Computed values

Calculations on HgPbF6 (mercury lead fluoride) (space group P-3) with SevenNet-0 (machine-learned potential) yield a lowest optical phonon at the zone centre (negative if imaginary) of 29.52 cm⁻¹.
Calculations on SrMnPb (space group P4/nmm) with PBEsol (remark: not the ground state) yield a lowest optical phonon at the zone centre (negative if imaginary) of 45.75 cm⁻¹.
With rVV10, we obtain for C4I2F6Te (space group C2/c) a lowest optical phonon at the zone centre (negative if imaginary) of 21.85 cm⁻¹.
Calculations on Ti2HfIr2CoAl2 (space group P-4m2) with r2SCAN yield a lowest optical phonon at the zone centre (negative if imaginary) of 85.77 cm⁻¹.
Calculations on intermetallic Sc2Ru4GaIn (space group P4/mmm) with PET-MAD-S 1.6 (machine-learned potential) yield a lowest optical phonon at the zone centre (negative if imaginary) of 95.29 cm⁻¹.
With PET-OMat-S (machine-learned potential), we obtain for Pd4Ir4Si3Ge (space group I4mm) a lowest optical phonon at the zone centre (negative if imaginary) of -41.68 cm⁻¹.
Calculations on intermetallic NiAgBi4 (space group P4/mmm) with SevenNet-l3i5 (machine-learned potential) yield a lowest optical phonon at the zone centre (negative if imaginary) of 29.29 cm⁻¹.
Calculations on C6H8F4Hg2N2 (space group P-1) with PET-MAD-S 1.6+D3(BJ) (machine-learned potential) yield a lowest optical phonon at the zone centre (negative if imaginary) of 39.96 cm⁻¹.
Calculations on intermetallic CaZn2Bi2 (space group P-3m1) with r2SCAN yield a lowest optical phonon at the zone centre (negative if imaginary) of 31.62 cm⁻¹.
With PET-OMat-S (machine-learned potential), we obtain for Ga5BP4Sb2 (space group Pmm2) a lowest optical phonon at the zone centre (negative if imaginary) of 48.32 cm⁻¹.
Calculations on IrNiGe2Si2 (space group R-3m) with MACE-MPA-0 (machine-learned potential) yield a lowest optical phonon at the zone centre (negative if imaginary) of 67.83 cm⁻¹.
Calculations on Al5NPAs3 (space group R3m) with PET-MAD-S 1.6 (machine-learned potential) yield a lowest optical phonon at the zone centre (negative if imaginary) of 59.07 cm⁻¹.
Calculations on Sb4Ta2O11 (space group P-1) with SevenNet-0 (machine-learned potential) yield a lowest optical phonon at the zone centre (negative if imaginary) of 37.71 cm⁻¹.
Calculations on intermetallic CoPt4Ni3 (space group I4/mmm) with PBEsol yield a lowest optical phonon at the zone centre (negative if imaginary) of 83.75 cm⁻¹.
Calculations on intermetallic Ag6ZnGa (space group P4/mmm) with PBEsol yield a lowest optical phonon at the zone centre (negative if imaginary) of 75.39 cm⁻¹.
With PBEsol, we obtain for La2MnAlO6 (lanthanum manganese aluminum oxide) (space group P4/mmm) (remark: doubtful) a lowest optical phonon at the zone centre (negative if imaginary) of -101.7 cm⁻¹.
Calculations on Cd4ZnS5 (cadmium zinc sulfide) (space group R3m) with PET-MAD-S 1.6 (machine-learned potential) yield a lowest optical phonon at the zone centre (negative if imaginary) of 28.04 cm⁻¹.
Calculations on NdBiSbO4Cl (space group I4/mmm) with MACE-MPA-0 (machine-learned potential) yield a lowest optical phonon at the zone centre (negative if imaginary) of 53.14 cm⁻¹.
Calculations on SrCuSb2 (strontium copper antimonide) (space group P4/nmm) with PET-OMat-S (machine-learned potential) yield a lowest optical phonon at the zone centre (negative if imaginary) of -85.38 cm⁻¹.
Calculations on C4H6O2S2 (space group P-1) with r²SCAN+D3(BJ) yield a lowest optical phonon at the zone centre (negative if imaginary) of 49.88 cm⁻¹.
Calculations on HfAlGe (hafnium aluminum germanide) (space group Cmcm) with PET-OMat-S (machine-learned potential) yield a lowest optical phonon at the zone centre (negative if imaginary) of 82.83 cm⁻¹.
With PET-OMat-S (machine-learned potential), we obtain for Mn3VRh4 (space group Im-3m) a lowest optical phonon at the zone centre (negative if imaginary) of 56.41 cm⁻¹.
Calculations on ScBi2O4Cl (space group P4/mmm) with PBEsol yield a lowest optical phonon at the zone centre (negative if imaginary) of 50.64 cm⁻¹.
With PBEsol, we obtain for intermetallic La3Pd2 (space group I4/mmm) a lowest optical phonon at the zone centre (negative if imaginary) of 25.60 cm⁻¹.
Calculations on LaSc2ZnN (space group P4/mmm) with MACE-MPA-0 (machine-learned potential) yield a lowest optical phonon at the zone centre (negative if imaginary) of 50.26 cm⁻¹.
With Stillinger-Weber (force field), we obtain for CdZn5S4Te2 (space group R3) a lowest optical phonon at the zone centre (negative if imaginary) of 85.41 cm⁻¹.
Calculations on C4H8N10S8 (space group P-1) with HSE06+D3(BJ) yield a lowest optical phonon at the zone centre (negative if imaginary) of 42.11 cm⁻¹.
Calculations on NaNCO (space group R3m) (at 4 GPa) with CHGNet 0.3.0 (machine-learned potential) yield a lowest optical phonon at the zone centre (negative if imaginary) of 151.8 cm⁻¹.
With PET-OMat-S (machine-learned potential), we obtain for KSc2I6 (potassium scandium iodide) (space group P-31m) a lowest optical phonon at the zone centre (negative if imaginary) of 34.02 cm⁻¹.
Calculations on V2NbCu3 (space group P4/mmm) with r2SCAN yield a lowest optical phonon at the zone centre (negative if imaginary) of 103.6 cm⁻¹.
With PBEsol, we obtain for Zr2TiGe (space group Cmcm) a lowest optical phonon at the zone centre (negative if imaginary) of 44.28 cm⁻¹.
Calculations on intermetallic Ta7Ni (space group Pm-3) with PBEsol yield a lowest optical phonon at the zone centre (negative if imaginary) of 84.33 cm⁻¹.